Calculated properties

- Ba₃Sn₂ (space group #96), (102) face: r2SCAN+rVV10 surface energy per unit area 0.6 J m-2
- Cd₂Nb₂O₇ (space group #227), (211) face: DFT (r2SCAN) (remark: may be polar) surface energy per unit area 1.3 J m-2